Calculated properties

Pt (space group Fm-3m), solute Ag on the (111) surface, unreconstructed, with the B step (close-packed, with a triangular microfacet), on the vicinal (332) surface with terraces 12.8 Å wide, one Ag per 8.3 Å of step, with Ag in place of a top-layer Pt atom at the step's foot; PBEsol; height h above the ideal (unrelaxed) step edge -2.05 Å; lateral offset from the unrelaxed step edge toward the lower terrace 1.00 Å; closest Ag-Pt contact 2.73 Å
copper (Cu) (space group Fm-3m), silver impurity atom on the (111) facet, surface: vicinal (332) (unreconstructed), step: B (close-packed, triangular microfacet), terrace width: 11.7 Å, coverage: 1 Ag/7.6 Å of step, configuration: step-attached adatom; PBEsol; height h above the ideal (unrelaxed) step edge 0.03 Å; lateral offset from the unrelaxed step edge toward the lower terrace 2.22 Å; closest Ag-Cu contact 2.57 Å
elemental ruthenium (Ru) (space group P6_3/mmc), indium impurity atom on the (0001) facet, unreconstructed vicinal (01-19), alternating A/B steps, avg. terrace width 10.5 Å, substitution site: top-layer Ru at base of close-packed A step (square microfacet), 1 In/8.1 Å of step; PBEsol; height h above the ideal (unrelaxed) step edge -1.63 Å; lateral offset from the unrelaxed step edge toward the lower terrace 1.71 Å; closest In-Ru contact 2.68 Å